crystal  space group  system  method  result
MgThN2  I41/amd  no spin  DFT-r2SCAN  atomic volume 15.6 A^3/atom
orthorhombic CrCsMnTe₂  Cccm  -  DFT-r2SCAN  atomic volume 31.9 A^3/atom
tetragonal BeF₄Ge  P4/n  -  r²SCAN+rVV10  magnetization M 0.00 Bohr magnetons per atom
orthorhombic Cl₂OV  Ama2  -  r²SCAN+U  degree of spin polarisation of a current flowing in the best direction 0.0 %; maximum altermagnetic spin splitting 0.00 eV; mean altermagnetic spin-splitting energy ⟨ΔE⟩ 0.000 eV; E(lowest non-altermagnetic order) − E(lowest altermagnetic order) -0.1 meV per magnetic atom
orthorhombic RhSiU  Pnma  -  DFT-r2SCAN  density ρ 11.31 g/cm³; energy relative to the most stable decomposition products 15 meV per atom; atomisation energy per atom 5.99 eV/atom; D(E_F) 0.94 per eV per atom
LuYCo10  P6/mmm  -  DFT-PBE  maximum local magnetic moment 1.59 Bohr magnetons; magnetisation μ_0M 1.02 T; Fermi-level spin polarization magnitude 81 %; energy change from FM to the most stable non-FM ordering 58 meV per magnetic atom
monoclinic Cs₂HNiO₅P  Cc  -  r²SCAN+U  formation energy per atom -1.99 eV/atom
tetragonal Ga₄IrLiPt  P4/mmm  -  DFT-r2SCAN  atomic volume 15.3 A^3/atom